Q: What does r²SCAN give for a V_Al (q = 0) center (site 2 of 3) in ordered In₀.₂Ga₀.₂Al₀.₆N (Cm) (30-atom supercell)?
A: The net spin moment of the cell is 3 μB and the largest spin moment on one atom is 0.584 μB.